formula	symmetry	case	method	remark	result
Ag2 As1 Cu1 Se4	I-4, tetragonal	-	SevenNet-0 (machine-learned potential)	without LO-TO splitting	highest optical phonon frequency at Γ 204 cm⁻¹
CoNiAgIr	Pmm2	-0.5% uniaxial strain along [010]	SevenNet-l3i5 (machine-learned potential)	-	volume 13.7 Å3/atom
Br6 F3 Lu1 Y2	C2/m, monoclinic	-	r2SCAN+D3(BJ)	-	D_calc 4.374 g/cc; mean nearest-neighbour (NN) spacing 2.453 Å; lattice constant a 5.907 Å; cell length b 12.92 Å; c-axis lattice parameter 9.191 Å; β (conventional cell) 105.7 deg
Al1 Ga2 P1 Sb2	P3m1, trigonal	under biaxial strain of +1% in the (10-10) plane	r2SCAN meta-GGA	-	c-axis lattice parameter 10.41 Å; D_calc 4.605 g/cc; mean nearest-neighbour (NN) spacing 2.517 Å; shortest Ga–X distance (X in the first shell) 2.373 Å; d_max from Ga to its first coordination shell 2.676 Å; out-of-plane strain normal to (10-10) -0.603 %
Sc2OSeF2	R-3m	-	r2SCAN+rVV10	-	hole conductivity effective mass (directional harmonic mean) 0.668 m_0
Ni5 Pt1 Sn2	I4/mmm, tetragonal	-	r2SCAN meta-GGA	-	volume 13.3 Å3/atom
Ca2MgVO4	Cmmm	-	GGA-PBEsol	not the ground state; doubtful	hole conductivity effective mass (directional harmonic mean) 4.142 m_0
PdAgSn4	P4/mmm	-	r2SCAN meta-GGA	-	lattice constant a 4.608 Å; c-axis lattice parameter 6.789 Å; D_calc 7.938 g/cc; mean nearest-neighbour (NN) spacing 2.833 Å; average distance d_avg from Ag to the 8 nearest atoms 2.906 Å
Ba4 P1 Sb3 Zn2	Cm, monoclinic	-	PET-MAD-S 1.6 (machine-learned potential)	without LO-TO splitting	highest optical phonon frequency at Γ 251 cm⁻¹
Na1 P1 S2	C2/c, monoclinic	-	DSH	-	calculated smallest direct gap 2.504 eV
Cr6 O1	P-31m, trigonal	-	r2SCAN meta-GGA	without LO-TO splitting	highest optical phonon frequency at Γ 592 cm⁻¹
VWPd2	Cmmm	-	HSE06 hybrid DFT	-	lowest zone-centre optic mode frequency (negative when imaginary) 73.66 cm⁻¹
Ga5P3As2	Cm	at 1 GPa	GGA-PBEsol	doubtful	εs 13.5
C2 Ge1 Si2 Sn1	P3m1, trigonal	under +5.4% shear between [1-100] and [11-20]	HSE06 hybrid DFT	-	electronic DOS in a window of about ±0.2 eV centered on the Fermi energy 0.095 states/eV per atom
Ba2 Cl1 In1 O3	P4/nmm, tetragonal	-	r2SCAN meta-GGA	without LO-TO splitting	highest optical phonon frequency at Γ 575 cm⁻¹
BaNi2P2	I4/mmm	at 1.5 GPa	HSE06 hybrid DFT	doubtful: it relaxed to a cell whose proportions differ from the given one's by over 8%	electronic DOS in a window of about ±0.2 eV centered on the Fermi energy 0.455 states/eV per atom
Pb1 Sb3 Y4 Zr4	I4mm, tetragonal	-	r2SCAN meta-GGA	-	D_calc 6.914 g/cc; mean nearest-neighbour (NN) spacing 3.096 Å; lattice constant a 6.142 Å; c-axis lattice parameter 16.46 Å; average distance d_avg from Pb to the 9 nearest atoms 3.132 Å; average distance d_avg from Sb to the 9 nearest atoms 3.117 Å
F6 Ni1 Pd1	R-3, rhombohedral	-	GGA-PBEsol	-	lowest zone-centre optic mode frequency (negative when imaginary) 151.8 cm⁻¹
Ag2Cu2TiTe4	I-42m	+1.5% biaxial strain in the (001) plane, other dimensions held	PET-MAD-S 1.6 (machine-learned potential)	-	lowest zone-centre optic mode frequency (negative when imaginary) 45.26 cm⁻¹
Ir1 Ni1 Si1	P42/mmc, tetragonal	-	DFT-LDA	without LO-TO splitting	highest optical phonon frequency at Γ 465 cm⁻¹
Cs1 H1 Se1	P21/m, monoclinic	-	r2SCAN meta-GGA	-	hole conductivity effective mass (directional harmonic mean) 1.039 m_0
S2 Sb1	C2, monoclinic	cell parameters taken from AsS2	rVV10	-	lowest zone-centre optic mode frequency (negative when imaginary) 20.12 cm⁻¹
Fe1 In1 Nb1 Ni1	Imm2, orthorhombic	-	HSE06 hybrid DFT	-	net spin moment 0.54 μB per atom
Ag2 Se1 Sr1 Te1	P3m1, trigonal	-	PET-OMAD-S (machine-learned potential)	-	lowest zone-centre optic mode frequency (negative when imaginary) 42.52 cm⁻¹